Pca2₁ Hf0.5Zr0.5O2 with 12.5% Fe on cation sites, compensated by vacancies on 3.12% of O sites, stress-free, single Hf14Zr14Fe4O62 special quasirandom structure, collective polarization reversal through the nonpolar tetragonal intermediate
functional: r2SCAN+rVV10
average relative displacement of anions and cations on polarization reversal: 0.472 Å
mean effective charge of an anion over its switching displacement: -1.94 e

initially unpassivated, dimerized silicon (100) in the buckled p(2×2) structure, after adsorbing 6.8 fluorine atoms per nm², reaction F(g) → F(surface), lateral cell area of 1.18 nm²
functional: r2SCAN+rVV10
remark: this method missed its lab check on metals
integral reaction energy at this coverage, averaged from zero coverage: -5.73 eV

clean GaAs(001)-β2(2×4), reaction H2(g) → H* + H* (dissociative adsorption) at the two atoms of one dimer (bare As and bare As), the dimer is a top one, 2.55 nm² cell
functional: transition-state theory on ωB97M-V//r2SCAN+rVV10
remark: r2SCAN+rVV10 missed its lab check on barriers
lg(r/s⁻¹) per free surface site, gas → TS, 1 Torr, 400 °C: -17.4
lg(r/s⁻¹) per free surface site, gas → TS, 1 Torr, 550 °C: -13.4
lg(r/s⁻¹) per free surface site, gas → TS, 1 Torr, 700 °C: -10.6

CH2NH2* → CH2NH* + H* on the Mo/Si-terminated (110) surface of tetragonal MoSi2
functional: optB88-vdW//rev-vdW-DF2
remark: not checked against measurements
surface reaction energy ΔE, each adsorbate in its own cell: -0.32 eV

amorphous oxide with a metal composition of In:Ga:Zn = 1:2:1, O atom (bonded to 2 In and 1 Ga; 3.21 Å from the defect) at interstitial H (charge -1; as a hydroxyl; nearest metals In at 2.6 Å, Ga at 2.6 Å, In at 2.6 Å, Ga at 2.9 Å and Ga at 3.3 Å)
functional: r2SCAN meta-GGA
remark: such values missed their lab check; a learned potential made the glass; metals trap two of the electrons, and in HSE06 such forms are almost never as stable as charge +1; includes a lasting rearrangement of the glass
electric quadrupole coupling constant C_Q of the O-17 nucleus: 4.99 MHz
quadrupolar asymmetry parameter η_Q: 0.77

clean W(110) surface, reaction MoCp2H2 → C10H11Mo* + H* (by C-H scission; MoCp2H2 = bis(cyclopentadienyl)dihydridomolybdenum) at a full inhibitor layer of acetic acid (bound by AcOH → C2H3O2* + ½ H2; 7.4 per nm²), less one molecule per cell,, surface cell area 1.48 nm², p = 10 Pa
functional: transition-state theory on optB88-vdW//r2SCAN+rVV10
remark: not checked against measurements; a higher saddle may lie on the way; with estimated vibrations
activation energy for reaction out of the adsorbed state from the Arrhenius equation at 250 °C: 3.25 eV
log k (base 10, k in s⁻¹) for the surface reaction from the adsorbed state at 250 °C: -19.1
log10 of the reactive sticking coefficient at 250 °C: -31.8

hydroxylated wurtzite ZnO(0001), with 5.6 bridging OH per nm², Sn atom (in C6H18N3Sn; bonded to 3 N, and to 2 O of the surface) of the adsorbed product of the step O-H* + Sn(NMe2)4 → O-Sn(NMe2)3* + HNMe2, coverage 0.92 per nm²
functional: PBEsol ΔSCF on r2SCAN+rVV10 geometries
remark: its lab check passed, but had no case like this; the slab has an unscreened polarization field; the slab's own field lowers the top's lines by roughly 0.2 eV against the substrate's; its calibration, in a metal, may not carry over; the product may have lower forms
Sn 3d5/2 binding energy (referenced to the vacuum level of the adsorbate-free surface, calibrated to one measured line): 489.05 eV

clean Co(0001) surface, Cl atom (in Cl2MoO; bonded to Mo) of the adsorbed product of the step MoO2Cl2 → MoOCl2* + O*, coverage = 1.19/nm2
functional: r2SCAN ΔSCF on r2SCAN+rVV10 geometries
remark: not checked against measurements; the product may have lower forms
ΔBE(Cl 2p3/2) vs. Cl bonded to Mo in MoO2Cl2(g) (adsorbate-free surface work function Φ added): -3.35 eV
initial-state term of ΔE_B(Cl 2p3/2) relative to Cl attached to Mo in MoO2Cl2 gas, after adding the work function Φ of the adsorbate-free surface: -0.74 eV
core-hole screening part of the Cl 2p3/2 CLS relative to Cl bonded to Mo in an isolated MoO2Cl2 molecule, with the pre-adsorption surface work function added to the binding energy: -2.61 eV